Simulation summary

Calculations on PaS3Tl in No. 62 with HSE06 hybrid DFT yield a calculated band gap of 2.12 eV.
Calculations on Br4CdCsTl in No. 40 with DFT (PBE) yield a formation energy of -1.17 eV/atom.